| compound | space group | system | functional | theoretical band gap [eV] |
|---|---|---|---|---|
| Ca5As4P4 | C2/m | (010) surface, 6.0 Å film | r²SCAN | 1.35 |
| D019 SnTi$_3$(10$\bar{1}$1) | - | d$_{slab}$ = 3.4 Å | HISS | 0.00 |
| Au$_4$Cu$_2$Li$_3$ | C2/m | - | HSE06 | 0.00 |
| KSbZn(11$\bar{2}$0) | P$\bar{6}$m2 | d$_{slab}$ = 9.0 Å | PBEsol | 0.88 |
| I$_6$PdRb$_2$(101) | I4/m | d$_{slab}$ = 12.7 Å | r²SCAN | 0.46 |
| In$_2$La$_3$Zn(101) | P4/mmm | d$_{slab}$ = 10.8 Å | HSE06 | 0.00 |
| Ge$_4$SeTe$_3$ | R$\bar{3}$m | - | LDA | 0.00 |
| C$_2$GePbY$_6$ | Fm$\bar{3}$m | - | HSE06 | 0.00 |
| STeW | Pmma | two-dimensional structure, 1-layer-thick film | HSE06+D3 | 1.80 |
| PdAuIn2 | P4/mmm | (110) surface, 7.0 Å film | BEEF-vdW | 0.00 |
| CaGeMg(001) | Pnma | d$_{slab}$ = 8.3 Å | r²SCAN | 0.22 |
| Ag$_4$Mg$_2$Sr(100) | I4/mmm | d$_{slab}$ = 3.6 Å | HISS | 0.00 |
| S$_4$SnY$_5$ | I4/m | - | HSE12s | 0.00 |
| BaSSr$_2$Te$_2$ | C2/c | - | HSE12s | 2.41 |
| EuVO4 | - | (001) film, about 11 Å thick | HSEsol | 2.69 |
| FeHf$_2$PdSb$_2$ | I$\bar{4}$2d | - | HSE06 | 1.19 |